Within DFT (PBEsol), Ga$_2$AlSb$_3$ (space group I$\bar{4}$m2) (+2.4% uniaxial strain along [100]) (remark: without LO-TO splitting) is found to have a highest optical phonon frequency at Γ of 321 1/cm. Within HSE06 hybrid DFT, PdNi2InSb (space group P3m1) (at 5 GPa) (remark: without LO-TO splitting) is found to have a highest optical phonon frequency at Γ of 289 1/cm. ordered AlAs$_{0.8}$Sb$_{0.2}$ (space group I$\bar{4}$m2) was studied in GFN1-xTB (tight binding) (remark: without LO-TO splitting), where its highest optical phonon frequency at Γ equals 387 1/cm. CsBaCO$_3$F (space group P$\bar{6}$m2) was studied in SevenNet-0 (machine-learned potential) (remark: without LO-TO splitting), where its highest optical phonon frequency at Γ equals 1386 1/cm.